Computed values

binary-encounter-Bethe (BEB) theory on Hartree-Fock orbitals with an ωB97M-V threshold predicts that gaseous Si(SiH3)Cl (name: chloro(silyl)silicon) (remark: not checked against measurements) has a peak total electron-impact ionization cross section of 11.3 Å² and an electron energy at the peak of the ionization cross section of 59 eV. binary-encounter-Bethe (BEB) theory on Hartree-Fock orbitals with an ωB97M-V threshold predicts that gaseous SiH2Et2 (name: diethylsilane) (remark: not checked against measurements) has a peak total electron-impact ionization cross section of 14.9 Å² and an electron energy at the peak of the ionization cross section of 71 eV. binary-encounter-Bethe (BEB) theory on Hartree-Fock orbitals with an ωB97M-V threshold predicts that gaseous RuCpEt (name: (cyclopentadienyl)(ethyl)ruthenium) (remark: not checked against measurements; Hartree-Fock's electronic state may differ from DFT's) has a peak total electron-impact ionization cross section of 22.8 Å² and an electron energy at the peak of the ionization cross section of 73 eV. binary-encounter-Bethe (BEB) theory on Hartree-Fock orbitals with an ωB97M-V threshold predicts that gaseous Cu(allyl) (name: (allyl)copper) (remark: not checked against measurements; Hartree-Fock's electronic state may differ from DFT's) has a peak total electron-impact ionization cross section of 10.6 Å² and an electron energy at the peak of the ionization cross section of 84 eV.